Computed values

With r2SCAN+rVV10, we obtain for the reaction Si-Si + NH3 → Si-NH2 + H-Si of one molecule with one Si-Si bond in Si40O70 model of amorphous SiOₓ with x = 1.75 (after reaction, typical Si–Si bond of 2.32 Å (attacked Si: 3 O, 1 Si, leaving Si: 2 O, 2 Si at 106°, 106°, 117° to the bond)) (remark: the glass is a bond-switching model; other bonds change too) an attacked silicon to leaving silicon distance of 3.04 Å, a Si–N distance (attacked atom to the molecule's N) of 1.74 Å, a distance of the transferred hydrogen atom from the molecule's nitrogen atom of 2.33 Å and a distance between the leaving Si and the transferred H of 1.50 Å.